formula & system & theory & remark & log10 of the equilibrium fractional coverage by the intact molecule at 250 °C, ignoring reactions \\
\hline
amorphous SiO$_{2}$ surface with an OH density of 4.1 nm⁻² & chlorotrimethylsilane adsorbed, 1.45 nm² cell, gas at 10 Pa & transition-state theory on HSE06-D3(BJ)//r2SCAN+rVV10 & not checked against measurements; one patch of a glass that a learned potential made; the slab has a lower form & -3.5 \\
β-Si$_{3}$N$_{4}$(0001) with a mixed termination of Si-H at 6.0 nm⁻² and NH at 6.0 nm⁻² & butanethiol adsorbed, 1.50 nm² cell, gas at 10 Pa & transition-state theory on optB88-vdW//r2SCAN+rVV10 & not checked against measurements & -6.8 \\